Calculated properties

monoclinic OSSb2Te (C2/m, No. 12) by HSE06+D3(BJ) => volume 23 Å^3/atom
hexagonal HfMgZn4 (P6/mmm, No. 191) by r2SCAN+D3(BJ)-ATM => volume 16 Å^3/atom
hexagonal Cu4Ge2Ti3 (P-62m, No. 189) by MACE-MPA-0 (machine-learned potential) => volume 14 Å^3/atom
monoclinic BF5LiNa (C2/c, No. 15) by DFT-r2SCAN => volume 11 Å^3/atom